DFT results

According to B3LYP-D4/C-PCM, the intermediate in the aqueous cleavage of the Si-N bond of Si(NH2)3-N(SiH3)2 (a cluster model of silicon nitride) by water (helped by F⁻) (3 further explicit waters, etchant at 1 mol/L, associative path; at this point: adduct) has a silicon–nitrogen separation along the bond to the leaving group of 1.827 Å, a length of the new Si-O bond of 1.682 Å and an angle between the newly formed bond and the leaving-group bond of 93 degrees.